Calculated properties

compound  symmetry  method  result  observed
RhNiPt$_3$  No. 8  r2SCAN  density 17.37 g/cm³; mean distance to the nearest neighbour 2.687 Å; lattice constant a 8.617 Å; lattice constant b 3.841 Å; lattice constant c 6.086 Å; β of the conventional cell 134.9 °  -
K$_2$PtTeSe  No. 12  HSE06  density 5.252 g/cm³; mean distance to the nearest neighbour 2.873 Å; lattice constant a 8.701 Å; lattice constant b 10.12 Å; lattice constant c 7.735 Å; β of the conventional cell 117.0 °  -
Ce$_2$S$_3$O  No. 224  r2SCAN  density 5.135 g/cm³; mean distance to the nearest neighbour 2.741 Å; lattice constant a 6.331 Å; mean distance from O to its 4 nearest neighbours 2.741 Å; mean distance from S to its 4 nearest neighbours 2.741 Å  -
FePd$_4$Co$_3$Pt  No. 8  PBEsol  density 12.00 g/cm³; mean distance to the nearest neighbour 2.577 Å; lattice constant a 8.306 Å; lattice constant b 3.776 Å; lattice constant c 7.900 Å; β of the conventional cell 107.5 °  -
TiVWFe$_5$Co$_4$  No. 1  PBEsol  density 10.02 g/cm³; mean distance to the nearest neighbour 2.440 Å; lattice constant a 4.994 Å; lattice constant b 5.015 Å; lattice constant c 6.723 Å; mean distance from Co to its 12 nearest neighbours 2.494 Å  -
MnFeCo$_6$Ni$_6$  No. 174  r2SCAN  density 8.941 g/cm³; mean distance to the nearest neighbour 2.449 Å; lattice constant a 6.581 Å; lattice constant c 4.043 Å; mean distance from Fe to its 12 nearest neighbours 2.481 Å; mean distance from Mn to its 12 nearest neighbours 2.509 Å  -
NaMg$_2$AlSe$_4$  No. 121  PBEsol  density 3.295 g/cm³; mean distance to the nearest neighbour 2.491 Å; lattice constant a 6.296 Å; lattice constant c 10.54 Å; mean distance from Se to its 4 nearest neighbours 2.595 Å  -
BaSrCaLaTe$_4$  No. 10  r2SCAN  density 5.187 g/cm³; mean distance to the nearest neighbour 3.261 Å; lattice constant a 8.113 Å; lattice constant b 4.669 Å; lattice constant c 8.185 Å; β of the conventional cell 109.3 °  -
Pd10Au2SbAs  I4/mmm  r2SCAN  density 11.84 g/cm³; mean distance to the nearest neighbour 2.605 Å; lattice constant a 5.734 Å; lattice constant c 14.12 Å; mean distance from As to its 8 nearest neighbours 2.505 Å; mean distance from Sb to its 8 nearest neighbours 2.594 Å  -
HgTe (mercury(II) telluride)  No. 136  PBEsol  density 7.435 g/cm³; mean distance to the nearest neighbour 2.794 Å; lattice constant a 7.982 Å; lattice constant c 4.602 Å; mean distance from Hg to its 4 nearest neighbours 2.832 Å  HgTe (coloradoite, F-43m): density 8.04 g/cm³
CsRbOsO$_4$  No. 82  HSE06  density 4.033 g/cm³; mean distance to the nearest neighbour 2.109 Å; lattice constant a 6.750 Å; lattice constant c 8.542 Å; mean distance from Rb to its 4 nearest neighbours 2.828 Å; mean distance from Cs to its 4 nearest neighbours 3.043 Å  -
Y8TeSeS6  Immm  r2SCAN  density 5.104 g/cm³; mean distance to the nearest neighbour 2.732 Å; lattice constant a 7.951 Å; lattice constant b 8.036 Å; lattice constant c 11.30 Å; mean distance from Se to its 6 nearest neighbours 2.913 Å  -